DFT results

An O atom (bonded to 4 In; 3.77 Å from the defect) at an O vacancy (charge +2; the missing O was bonded to 1 In, 2 Ga and 1 Zn; nearest metals Ga at 2.1 Å, Ga at 2.2 Å, In at 2.5 Å, Zn at 2.8 Å and Ga at 3.7 Å) in InGaZnO4 in a low-density amorphous state at 5.53 g/cm³ was studied in HSE06 on r2SCAN geometries (remark: such values missed their lab check; a learned potential made the glass), where its ¹⁷O quadrupole coupling constant (C_Q) equals -1.13 MHz.